DFT results

r2SCAN with HSE06 band edges gives an As interstitial (As_i) in Zn3LaAs3 [Pnma] (at the allowed chemical potentials that minimize its formation energy) a formation energy with Fermi level at valence band top (charge +1) of 1.87 eV and a formation energy with Fermi level at valence band top (charge -1) of 2.50 eV.

r2SCAN+rVV10 predicts that a NbMn2Se6(40-1) slab [C2/m] (top layer Se (out of MnSe), then Mn (out of MnSe) and Se) has a surface energy of 0.34 J/m².

HSE predicts that a MoMg3N4(110) slab [Pmn21] (top layer Mg, then N and Mg, from the bulk band edges) has an ionization potential of 5.32 eV.

r2SCAN+rVV10 with HSE06 band edges gives S on Cl's site in ScOCl [Pmmn] (in the growth that favours it most) a formation energy with Fermi level in mid gap of 1.34 eV.

HSE predicts that a Zr–Si defect pair (Zr_Al–Si_Al) in corundum (aluminum(III) oxide) has a net spin moment (charge +2) of 0 μB, a net spin moment (charge 0) of 0 μB and a net spin moment (charge -2) of 0 μB.

HSE predicts that Pb on Bi's site in BiCuOSe [P4/nmm] has a transition level above valence band (0/-1) of 0.00 eV and a transition level below conduction band (0/-1) of 1.13 eV.

r²SCAN predicts that Cl on Se's site next to N on Se's site in 2H-WSe2 [P63/mmc] has a binding energy (positive if they attract) (Cl_Se(+1) + N_Se(-1) → Cl_Se–N_Se(0)) of 0.73 eV.

r2SCAN+rVV10 gives CoGeTe3 [R-3] an exfoliation energy of 19.8 meV/Å², an exfoliation energy of 76 meV/atom and a layer ionisation energy of 4.97 eV.